ordered CuAl0.75Ga0.25Ge [I4mm]
functional: r²SCAN
lowest zone-center optical phonon frequency (negative if imaginary): 44.19 cm^-1

ordered CaAl0.5Ga1.5Te4 [Pm]
functional: GGA-PBEsol
hole effective mass m_h* harmonically averaged over directions: 0.414 mₑ
G_H: 17.29 GPa
E_VRH: 43.47 GPa
maximum phonon frequency at Γ (simulation cell): 321.9 cm^-1
mixing enthalpy with respect to Cccm CaAl2Te4 and Cccm CaGa2Te4: 0.396 meV per atom
ν_H: 0.257

Ba5Ta4O15 [P-3m1], +1.6% uniaxial strain along [1-100], other dimensions held
functional: GGA-PBEsol
lowest zone-center optical phonon frequency (negative if imaginary): 55.57 cm^-1

Ga3As2Sb [P31m]
functional: PET-OMat-S (machine-learned potential)
formation energy from the elements: -0.2 eV per atom

ZrNbMoP3 [R3], at the lattice parameters of TaNbMoP3
functional: r²SCAN
mean nearest-neighbor separation: 2.487 Å
average nearest-neighbor distance at the 6-coordinate Zr site: 2.533 Å

GaAlNP [Pmc21], at 6 GPa
functional: PET-MAD-S 1.6 (machine-learned potential)
atomic volume: 14 A^3/atom

TaSnSSe3 [P3m1], +3% shear deformation between [11-20] and [1-100]
functional: BEEF-vdW
N(E) within ~0.2 eV of E_F: 0.418 states/eV per atom
elastic strain energy: 2.902 meV per atom
shearing stress (τ): 1.182 GPa

Ba2CN2BrI [Cm]
functional: LDA
orientationally averaged electronic relative permittivity ε_r,∞: 3.546
zero-frequency electronic refractive index (directional average): 1.883